Relaxed structures from a DFT study of interstitial B at the 30° Shockley partial in Ge (Fd-3m)

They can include metastable forms and reference structures, such as a clean host or a free molecule. Learned potentials proposed many of the starting structures, and made any amorphous part.

The defect in the dipole's cell (BGe576, charge +3), relaxed in r2SCAN:
577
Lattice="21.4749 -19.7064 0.976 20.3655 19.7064 -0.8394 0 0 16.0607" pbc="T T T"
Ge 12.511 9.424 -0.332
Ge 28.784 10.229 -0.267
Ge 17.222 6.145 -0.161
Ge 26.499 6.962 -0.186
Ge 26.475 9.413 -0.197
Ge 14.85 10.235 -0.212
Ge 14.878 12.706 -0.185
Ge 17.279 3.685 -0.092
Ge 24.264 3.684 -0.067
Ge 24.193 6.14 -0.133
Ge 19.544 6.956 -0.134
Ge 19.524 9.417 -0.15
Ge 21.844 10.231 -0.148
Ge 21.853 12.693 -0.116
Ge 17.217 13.514 -0.124
Ge 24.167 13.512 -0.147
Ge 24.206 15.971 -0.075
Ge 21.955 2.863 -0.044
Ge 17.278 15.976 -0.039
Ge 19.616 16.808 -0.021
Ge 19.755 -0.414 0.096
Ge 15.198 0.405 0.078
Ge 22.059 0.405 0.076
Ge 17.589 -3.69 0.227
Ge 19.895 -2.871 0.2
Ge 12.932 -0.428 0.157
Ge 12.97 -2.9 0.291
Ge 26.891 -2.864 0.273
Ge 29.329 -6.95 0.431
Ge 10.749 -6.302 0.462
Ge 31.664 -6.096 0.533
Ge 10.739 -3.894 0.46
Ge 31.667 -3.6 0.467
Ge 8.416 -7.038 0.59
Ge 6.142 -2.897 0.698
Ge 34.039 -2.85 0.875
Ge 6.206 -0.41 0.875
Ge 3.948 0.43 0.98
Ge 41.292 -0.426 1.119
Ge 39.004 0.417 1.18
Ge 4.231 2.889 1.211
Ge 34.305 -0.405 1.317
Ge 6.599 3.69 1.285
Ge 6.647 6.158 1.376
Ge 34.574 3.778 1.495
Ge 34.588 6.218 1.547
Ge 8.996 6.942 1.586
Ge 11.345 10.271 1.647
Ge 32.252 3.091 1.737
Ge 13.709 6.138 1.749
Ge 29.982 6.963 1.708
Ge 29.959 9.417 1.717
Ge 9.598 -0.651 1.793
Ge 11.432 2.812 1.756
Ge 13.753 3.671 1.835
Ge 27.673 6.159 1.811
Ge 16.037 6.957 1.83
Ge 16.026 9.423 1.808
Ge 25.313 10.226 1.817
Ge 25.313 12.679 1.843
Ge 18.457 2.863 1.94
Ge 25.449 2.87 1.945
Ge 20.771 3.679 1.945
Ge 27.75 3.708 1.881
Ge 20.711 6.138 1.883
Ge 23.024 6.954 1.872
Ge 23.001 9.411 1.857
Ge 18.355 10.234 1.853
Ge 18.374 12.697 1.886
Ge 20.699 13.516 1.899
Ge 30.085 -0.403 2.02
Ge 25.579 0.414 2.039
Ge 20.753 15.977 1.98
Ge 23.074 16.807 1.954
Ge 16.285 -0.419 2.138
Ge 23.271 -0.415 2.076
Ge 11.747 0.386 2.137
Ge 18.587 0.407 2.097
Ge 32.241 0.691 2.095
Ge 18.735 -16.815 2.217
Ge 21.065 -15.987 2.187
Ge 21.075 -3.687 2.218
Ge 16.423 -2.877 2.232
Ge 23.39 -2.871 2.223
Ge 21.135 -13.527 2.262
Ge 16.529 -12.682 2.314
Ge 23.463 -12.71 2.274
Ge 16.53 -10.232 2.341
Ge 23.482 -10.245 2.308
Ge 18.842 -9.418 2.303
Ge 18.818 -6.961 2.289
Ge 25.801 -6.966 2.332
Ge 21.133 -6.146 2.278
Ge 14.128 -3.71 2.297
Ge 28.085 -3.68 2.324
Ge 25.812 -9.433 2.353
Ge 14.174 -6.166 2.354
Ge 28.131 -6.148 2.411
Ge 9.582 -3.007 2.434
Ge 30.408 -2.829 2.403
Ge 30.492 -10.277 2.517
Ge 11.899 -9.461 2.462
Ge 11.881 -7.021 2.483
Ge 32.841 -6.947 2.579
Ge 7.255 -6.219 2.608
Ge 7.277 -3.779 2.654
Ge 35.188 -6.162 2.789
Ge 7.578 0.378 2.802
Ge 35.231 -3.69 2.878
Ge 37.599 -2.896 2.95
Ge 2.831 -0.426 2.979
Ge 0.545 0.418 3.043
Ge 37.881 -0.438 3.179
Ge 35.626 0.432 3.266
Ge 7.799 2.826 3.275
Ge 35.626 2.912 3.502
Ge 10.174 6.083 3.629
Ge 33.434 7.015 3.578
Ge 10.17 3.586 3.689
Ge 31.131 6.212 3.733
Ge 12.508 6.938 3.729
Ge 12.513 9.424 3.683
Ge 28.789 10.237 3.731
Ge 26.504 6.969 3.823
Ge 26.477 9.421 3.815
Ge 14.849 10.239 3.803
Ge 14.872 12.712 3.832
Ge 14.947 2.855 3.887
Ge 28.924 2.92 3.899
Ge 17.27 3.678 3.926
Ge 24.254 3.685 3.933
Ge 31.228 3.775 3.913
Ge 17.214 6.14 3.855
Ge 24.197 6.143 3.877
Ge 19.537 6.954 3.881
Ge 19.522 9.416 3.864
Ge 21.842 10.234 3.866
Ge 21.858 12.695 3.896
Ge 17.211 13.515 3.896
Ge 24.176 13.514 3.865
Ge 24.227 15.975 3.934
Ge 28.946 0.461 4.011
Ge 21.95 2.863 3.961
Ge 17.267 15.977 3.982
Ge 19.602 16.806 3.999
Ge 19.794 -0.414 4.093
Ge 26.679 -0.416 4.104
Ge 15.074 0.402 4.126
Ge 22.094 0.406 4.07
Ge 22.215 -16.816 4.182
Ge 24.555 -15.987 4.2
Ge 17.595 -3.695 4.239
Ge 19.899 -2.872 4.212
Ge 12.765 -0.453 4.235
Ge 17.588 -15.98 4.251
Ge 17.665 -13.524 4.306
Ge 24.62 -13.524 4.286
Ge 19.982 -12.705 4.277
Ge 26.959 -12.713 4.349
Ge 19.994 -10.244 4.309
Ge 22.316 -9.427 4.311
Ge 15.347 -6.972 4.349
Ge 22.298 -6.966 4.296
Ge 17.653 -6.152 4.297
Ge 24.622 -6.153 4.324
Ge 24.568 -3.692 4.256
Ge 12.971 -2.901 4.312
Ge 26.889 -2.864 4.298
Ge 13.07 -10.26 4.437
Ge 26.987 -10.242 4.375
Ge 15.37 -9.425 4.359
Ge 29.333 -6.947 4.447
Ge 29.325 -9.432 4.496
Ge 10.701 -6.17 4.485
Ge 31.668 -6.097 4.548
Ge 10.682 -3.707 4.492
Ge 31.673 -3.601 4.484
Ge 8.407 -7.02 4.599
Ge 32.342 0.854 4.639
Ge 6.185 -2.925 4.705
Ge 6.402 -0.457 4.822
Ge 34.045 -2.847 4.879
Ge 4.098 0.409 4.943
Ge 34.41 -0.398 5.245
Ge 41.224 -0.428 5.173
Ge 38.936 0.42 5.246
Ge 4.253 2.878 5.214
Ge 6.614 3.681 5.28
Ge 6.657 6.152 5.38
Ge 34.327 3.699 5.502
B 32.328 2.967 5.568
Ge 34.558 6.152 5.55
Ge 9.002 6.94 5.595
Ge 29.953 7.024 5.721
Ge 29.945 9.462 5.734
Ge 11.345 10.27 5.662
Ge 11.401 2.795 5.786
Ge 13.698 6.125 5.769
Ge 27.661 6.163 5.828
Ge 16.03 6.949 5.845
Ge 16.024 9.416 5.821
Ge 25.31 10.225 5.831
Ge 13.735 3.653 5.855
Ge 27.693 3.708 5.872
Ge 20.712 6.139 5.895
Ge 23.024 6.955 5.882
Ge 22.999 9.411 5.87
Ge 18.354 10.229 5.867
Ge 18.378 12.692 5.898
Ge 25.307 12.676 5.863
Ge 20.703 13.514 5.91
Ge 30.316 -0.294 5.989
Ge 18.462 2.864 5.952
Ge 25.404 2.87 5.953
Ge 20.774 3.681 5.956
Ge 20.761 15.975 5.987
Ge 23.084 16.808 5.959
Ge 16.323 -0.419 6.104
Ge 23.224 -0.421 6.11
Ge 18.615 0.408 6.078
Ge 25.514 0.413 6.087
Ge 18.744 -16.814 6.224
Ge 21.071 -15.983 6.2
Ge 21.065 -3.695 6.234
Ge 16.427 -2.877 6.237
Ge 23.378 -2.877 6.24
Ge 21.135 -13.522 6.278
Ge 16.503 -12.722 6.325
Ge 23.462 -12.699 6.292
Ge 23.488 -10.234 6.323
Ge 18.826 -9.436 6.32
Ge 18.807 -6.974 6.308
Ge 25.819 -6.945 6.347
Ge 21.122 -6.156 6.296
Ge 14.134 -3.711 6.316
Ge 28.126 -3.631 6.342
Ge 11.575 0.36 6.259
Ge 16.512 -10.26 6.356
Ge 11.9 -9.459 6.447
Ge 25.821 -9.417 6.37
Ge 11.886 -7.022 6.445
Ge 14.181 -6.166 6.36
Ge 28.157 -6.114 6.426
Ge 30.478 -2.767 6.429
Ge 30.494 -10.279 6.531
Ge 32.837 -6.949 6.597
Ge 7.247 -6.224 6.63
Ge 9.549 -2.996 6.582
Ge 7.254 -3.785 6.704
Ge 35.179 -6.154 6.805
Ge 35.219 -3.678 6.904
Ge 2.898 -0.423 6.935
Ge 7.392 0.417 6.924
Ge 37.583 -2.892 6.972
Ge 0.609 0.418 7.011
Ge 32.397 1.201 7.116
Ge 37.748 -0.425 7.236
Ge 9.53 -0.644 7.256
Ge 7.763 2.849 7.309
Ge 35.436 0.45 7.382
Ge 35.599 2.93 7.442
Ge 31.22 3.685 7.476
Ge 10.165 6.087 7.648
Ge 33.451 7.02 7.576
Ge 10.153 3.593 7.712
Ge 31.162 6.178 7.66
Ge 12.504 6.938 7.746
Ge 12.512 9.422 7.697
Ge 28.772 10.251 7.748
Ge 28.902 2.915 7.849
Ge 26.491 6.965 7.839
Ge 26.47 9.417 7.83
Ge 14.85 10.236 7.814
Ge 14.878 12.708 7.839
Ge 14.961 2.855 7.899
Ge 17.278 3.685 7.939
Ge 17.221 6.145 7.868
Ge 24.186 6.144 7.893
Ge 19.543 6.956 7.896
Ge 19.523 9.417 7.88
Ge 21.842 10.233 7.882
Ge 21.851 12.694 7.914
Ge 17.217 13.513 7.904
Ge 24.166 13.513 7.883
Ge 29.021 0.467 8.006
Ge 21.939 2.862 7.979
Ge 24.242 3.688 7.953
Ge 17.28 15.975 7.989
Ge 24.205 15.972 7.955
Ge 19.617 16.807 8.006
Ge 19.747 -0.416 8.12
Ge 26.73 -0.419 8.077
Ge 15.198 0.406 8.107
Ge 22.048 0.404 8.097
Ge 22.228 -16.816 8.188
Ge 17.578 -15.986 8.234
Ge 24.567 -15.989 8.203
Ge 19.891 -2.873 8.229
Ge 12.932 -0.427 8.188
Ge 17.654 -13.527 8.32
Ge 24.627 -13.526 8.293
Ge 19.975 -12.709 8.292
Ge 19.993 -10.247 8.322
Ge 22.315 -9.429 8.326
Ge 22.3 -6.967 8.309
Ge 17.643 -6.151 8.313
Ge 24.624 -6.152 8.337
Ge 17.587 -3.692 8.255
Ge 24.568 -3.691 8.265
Ge 12.97 -2.898 8.321
Ge 26.892 -2.867 8.31
Ge 26.967 -12.721 8.357
Ge 26.99 -10.247 8.387
Ge 15.364 -9.429 8.373
Ge 15.336 -6.976 8.365
Ge 13.053 -10.239 8.452
Ge 29.326 -9.432 8.509
Ge 29.333 -6.946 8.465
Ge 10.748 -6.299 8.492
Ge 10.739 -3.892 8.491
Ge 31.683 -3.597 8.521
Ge 8.411 -7.021 8.613
Ge 31.667 -6.095 8.566
Ge 6.14 -2.893 8.729
Ge 34.05 -2.846 8.926
Ge 6.205 -0.407 8.905
Ge 3.947 0.43 9.007
Ge 41.289 -0.427 9.143
Ge 39.001 0.416 9.208
Ge 4.23 2.889 9.24
Ge 6.599 3.69 9.315
Ge 34.281 -0.407 9.424
Ge 6.647 6.158 9.406
Ge 34.562 3.762 9.521
Ge 34.583 6.204 9.574
Ge 8.996 6.941 9.616
Ge 32.244 3.003 9.686
Ge 29.965 6.983 9.691
Ge 29.952 9.434 9.713
Ge 11.346 10.267 9.676
Ge 9.598 -0.65 9.825
Ge 11.432 2.813 9.787
Ge 13.709 6.138 9.78
Ge 27.664 6.16 9.833
Ge 16.026 9.424 9.837
Ge 25.311 10.228 9.847
Ge 13.754 3.671 9.867
Ge 27.73 3.709 9.881
Ge 20.71 6.139 9.913
Ge 16.038 6.958 9.86
Ge 23.023 6.955 9.902
Ge 23 9.412 9.887
Ge 18.356 10.234 9.884
Ge 18.374 12.697 9.917
Ge 25.312 12.68 9.873
Ge 20.699 13.515 9.93
Ge 18.456 2.864 9.972
Ge 25.43 2.872 9.95
Ge 20.77 3.68 9.976
Ge 20.754 15.976 10.01
Ge 23.074 16.807 9.984
Ge 23.247 -0.418 10.099
Ge 30.102 -0.394 10.067
Ge 18.587 0.407 10.126
Ge 25.544 0.416 10.069
Ge 18.737 -16.816 10.22
Ge 21.066 -15.988 10.201
Ge 21.07 -3.69 10.246
Ge 16.286 -0.419 10.168
Ge 11.747 0.386 10.168
Ge 21.136 -13.528 10.288
Ge 16.525 -12.69 10.345
Ge 23.462 -12.711 10.302
Ge 23.482 -10.246 10.336
Ge 18.839 -9.422 10.333
Ge 18.816 -6.964 10.318
Ge 21.13 -6.149 10.308
Ge 14.128 -3.709 10.326
Ge 16.423 -2.876 10.261
Ge 23.384 -2.874 10.252
Ge 16.527 -10.237 10.371
Ge 25.811 -9.434 10.382
Ge 25.801 -6.969 10.362
Ge 14.175 -6.166 10.382
Ge 28.13 -6.149 10.444
Ge 28.087 -3.682 10.361
Ge 30.407 -2.824 10.444
Ge 32.256 0.648 10.423
Ge 30.493 -10.278 10.547
Ge 11.899 -9.46 10.49
Ge 11.881 -7.02 10.512
Ge 9.581 -3.006 10.464
Ge 32.845 -6.953 10.609
Ge 7.254 -6.217 10.639
Ge 7.276 -3.777 10.684
Ge 35.194 -6.173 10.818
Ge 7.576 0.378 10.833
Ge 35.249 -3.707 10.914
Ge 37.612 -2.901 10.983
Ge 2.831 -0.426 11.006
Ge 0.545 0.417 11.07
Ge 37.904 -0.445 11.215
Ge 35.651 0.4 11.333
Ge 7.796 2.825 11.307
Ge 35.69 2.886 11.486
Ge 33.433 7.012 11.6
Ge 10.169 3.585 11.72
Ge 31.086 3.878 11.705
Ge 10.173 6.082 11.659
Ge 31.098 6.286 11.719
Ge 12.513 9.422 11.714
Ge 12.508 6.937 11.76
Ge 26.479 9.421 11.843
Ge 14.85 10.235 11.835
Ge 28.792 10.229 11.754
Ge 14.949 2.856 11.919
Ge 28.862 2.889 11.898
Ge 17.215 6.141 11.886
Ge 24.199 6.142 11.906
Ge 19.539 6.954 11.913
Ge 26.505 6.969 11.853
Ge 19.523 9.416 11.895
Ge 21.843 10.232 11.898
Ge 14.875 12.706 11.864
Ge 21.858 12.695 11.928
Ge 17.213 13.512 11.928
Ge 24.177 13.513 11.897
Ge 28.903 0.42 12.041
Ge 21.956 2.864 11.99
Ge 17.273 3.679 11.959
Ge 24.262 3.685 11.961
Ge 17.274 15.974 12.017
Ge 24.226 15.975 11.966
Ge 19.607 16.805 12.031
Ge 19.792 -0.413 12.124
Ge 26.64 -0.418 12.121
Ge 22.092 0.407 12.103
Ge 22.209 -16.816 12.206
Ge 24.55 -15.988 12.227
Ge 19.9 -2.871 12.242
Ge 15.076 0.402 12.157
Ge 17.626 -15.979 12.26
Ge 17.672 -13.52 12.335
Ge 24.619 -13.525 12.315
Ge 19.987 -12.703 12.305
Ge 19.996 -10.242 12.338
Ge 22.316 -9.428 12.34
Ge 22.296 -6.967 12.325
Ge 17.654 -6.15 12.326
Ge 17.596 -3.694 12.269
Ge 24.561 -3.697 12.284
Ge 12.972 -2.901 12.343
Ge 26.876 -2.867 12.325
Ge 12.766 -0.453 12.266
Ge 26.958 -12.715 12.378
Ge 26.986 -10.244 12.404
Ge 15.37 -9.422 12.388
Ge 15.347 -6.97 12.378
Ge 24.618 -6.157 12.353
Ge 13.07 -10.262 12.466
Ge 29.325 -9.434 12.525
Ge 29.335 -6.95 12.477
Ge 10.702 -6.172 12.515
Ge 10.682 -3.708 12.522
Ge 31.688 -3.606 12.515
Ge 8.41 -7.026 12.624
Ge 31.673 -6.099 12.575
Ge 6.185 -2.929 12.738
Ge 34.076 -2.862 12.912
Ge 6.4 -0.459 12.854
Ge 4.096 0.407 12.973
Ge 32.311 0.641 12.988
Ge 41.238 -0.43 13.205
Ge 4.246 2.878 13.244
Ge 34.448 -0.43 13.297
Ge 38.956 0.416 13.279
Ge 6.609 3.68 13.311
Ge 6.655 6.151 13.41
Ge 34.586 3.783 13.511
Ge 32.293 2.999 13.627
Ge 34.595 6.219 13.585
Ge 9 6.939 13.626
Ge 11.344 10.268 13.692
Ge 11.4 2.795 13.817
Ge 13.697 6.125 13.8
Ge 29.95 7.024 13.761
Ge 29.944 9.459 13.763
Ge 13.735 3.653 13.886
Ge 27.706 3.708 13.906
Ge 20.716 6.139 13.926
Ge 27.661 6.162 13.859
Ge 16.03 6.949 13.877
Ge 23.031 6.952 13.915
Ge 16.024 9.416 13.854
Ge 23.003 9.409 13.902
Ge 18.355 10.228 13.899
Ge 25.315 10.222 13.864
Ge 18.378 12.691 13.931
Ge 25.309 12.673 13.894
Ge 20.703 13.513 13.942
Ge 30.263 -0.371 13.968
Ge 18.469 2.865 13.985
Ge 25.415 2.87 13.984
Ge 20.785 3.68 13.991
Ge 20.762 15.975 14.021
Ge 23.085 16.808 13.992
Ge 16.326 -0.419 14.136
Ge 23.224 -0.418 14.145
Ge 18.62 0.409 14.113
Ge 25.513 0.414 14.12
Ge 21.074 -15.984 14.23
Ge 18.751 -16.816 14.254
Ge 21.135 -13.523 14.309
Ge 23.461 -12.703 14.322
Ge 18.842 -9.418 14.35
Ge 18.815 -6.962 14.339
Ge 21.128 -6.149 14.326
Ge 14.135 -3.711 14.347
Ge 21.068 -3.69 14.265
Ge 16.429 -2.876 14.268
Ge 23.379 -2.874 14.27
Ge 11.575 0.359 14.289
Ge 16.535 -12.68 14.355
Ge 16.53 -10.23 14.386
Ge 23.484 -10.239 14.353
Ge 25.815 -9.427 14.4
Ge 25.808 -6.96 14.376
Ge 14.181 -6.166 14.39
Ge 28.102 -3.665 14.367
Ge 30.435 -2.806 14.436
Ge 11.9 -9.462 14.477
Ge 11.888 -7.024 14.475
Ge 28.14 -6.137 14.453
Ge 30.492 -10.281 14.561
Ge 32.838 -6.952 14.627
Ge 9.549 -2.998 14.612
Ge 7.253 -6.237 14.663
Ge 7.257 -3.795 14.736
Ge 35.183 -6.167 14.84
Ge 35.23 -3.698 14.935
Ge 37.588 -2.892 15.004
Ge 2.901 -0.424 14.968
Ge 0.612 0.417 15.047
Ge 7.391 0.417 14.955
Ge 9.528 -0.646 15.285
Ge 37.763 -0.424 15.267
Ge 7.761 2.849 15.339
Ge 35.473 0.45 15.373
Ge 35.658 2.917 15.505
Ge 33.438 7.019 15.616
Ge 10.151 3.593 15.742
Ge 31.15 3.742 15.717
Ge 10.164 6.087 15.679
Ge 31.137 6.19 15.723
Ge 12.502 6.939 15.777
Ge 14.962 2.855 15.929
Ge 28.877 2.901 15.909
Ge 29.062 0.449 15.982
Ge 26.76 -0.411 16.098
Ge 22.221 -16.816 16.225
Ge 24.561 -15.99 16.237
Ge 17.613 -15.981 16.282
Ge 24.625 -13.527 16.325
Ge 19.982 -12.703 16.323
Ge 22.302 -6.964 16.34
Ge 17.645 -6.148 16.345
Ge 24.569 -3.689 16.296
Ge 17.663 -13.52 16.352
Ge 26.965 -12.723 16.389
Ge 19.998 -10.242 16.354
Ge 26.988 -10.249 16.418
Ge 15.366 -9.424 16.404
Ge 22.318 -9.426 16.357
Ge 15.337 -6.972 16.397
Ge 24.625 -6.15 16.367
Ge 13.055 -10.241 16.483
Ge 29.325 -9.435 16.54
